{"compound": "gallium monoarsenide", "system": "complex formed by a substitutional Sn impurity at the Ga site and a substitutional N impurity at the As site, charge 0, C3v symmetry, local vibrational mode: the highest of 2, 2-fold degenerate", "method": "r²SCAN", "isotope shift of the harmonic wavenumber (¹⁵N in place of ¹⁴N at the defect's N) [cm-1]": -14.8}
{"compound": "gallium mononitride", "system": "complex formed by a substitutional Si impurity at the Ga site and a substitutional Mn impurity at the Ga site, charge +1, Cs symmetry, local vibrational mode: the 6th highest of 8, in a phonon gap", "method": "r²SCAN", "remark": "its lab check passed, but had no case like this", "isotope shift of the harmonic wavenumber (³⁰Si in place of ²⁸Si at the defect's Si) [cm-1]": -5.6}